| compound | symmetry | case | theory | remark | result |
|---|---|---|---|---|---|
| rhombohedral calcium strontium uranium oxide (Ca2SrUO6) | R-3 | - | r²SCAN | without LO-TO splitting | highest Γ-point phonon frequency 716 cm⁻¹ |
| tetragonal V-Rh-Ni compound V2RhNi | P4/mmm | - | PBEsol | without LO-TO splitting | highest Γ-point phonon frequency 273 cm⁻¹ |
| PbFBr | - | 2D sheet | LDA | - | ionisation energy 7.18 eV |
| orthorhombic tungsten titanium molybdenum telluride (WTiMo2Te8) | Imm2 | +2.4% [010] uniaxial strain, lateral dimensions fixed | r2SCAN+rVV10 | - | density of states within about 0.4 eV of the Fermi energy 0.420 states/eV per atom; strain energy 1.310 meV atom⁻¹; σ (uniaxial, tension positive) 0.783 GPa |
| monoclinic PbGeSi4N8 | Pm | - | r²SCAN | doubtful | directional harmonic mean hole mass ⟨1/mh*⟩⁻¹ 1.774 m0 |
| monoclinic calcium nickel nitride (Ca2NiN2) | C2/m | - | MS0 | - | density of states within about 0.2 eV of the Fermi energy 0.145 states/eV per atom |
| rhombohedral nickel copper antimonide (Ni5CuSb2) | R3m | R3m atomic arrangement with 25% mixed pairs | MACE-MPA-0 (machine-learned potential) | - | volume per atom 13.9 Å³/atom |
| tetragonal gold cadmium aluminum telluride (AuCd2AlTe4) | I-42m | - | HSE06 | - | CBM effective mass 0.09 m0 |
| hexagonal sodium indium gallium nitride (Na3In3Ga2N6) | P-6 | - | PBEsol | - | volume per atom 14.4 Å³/atom |
| monoclinic tungsten gallium phosphide (WGaP) | C2 | (001) biaxial strain, ε = +3% | r²SCAN | - | volume per atom 15.0 Å³/atom |
| trigonal barium aluminum tin oxide (BaAl2Sn2O8) | P-3 | - | HSE06 | doubtful: it includes the strain energy of another functional's geometry | heat of formation -2.40 eV atom⁻¹ |
| Mg2ZrHfN4 | P2/m | - | PET-OMat-S (machine-learned potential) | - | softest optical mode frequency at q = 0 (negative if unstable) 102.5 cm⁻¹ |
| Co4InSn2Sb | I4/mmm | on the lattice of Ag4InSn2Sb | HSE06 | - | net magnetization 0.94 μ_B/atom |
| hexagonal Zn3S2Se | P6_3mc | P = 2 GPa | evGW@r2SCAN | - | optical absorption threshold at 10 per micron 4.974 eV; reflectivity at 589 nm 15.98 %; refractive index at 589 nm 2.332; extinction coefficient k at 589 nm 0.000; refractive index at 193 nm 3.317; extinction coefficient k at 193 nm 1.345 |
| tetragonal ordered SnS0.5Se0.5 | P-4m2 | - | PBEsol | - | heat of formation -0.13 eV atom⁻¹ |
| ZrPt2Si2 | I4/mmm | - | SevenNet-l3i5 (machine-learned potential) | - | elastic stiffness c11 63.27 GPa; elastic stiffness c12 249.2 GPa; elastic stiffness c13 160.3 GPa; elastic stiffness c33 280.1 GPa; elastic stiffness c44 28.67 GPa |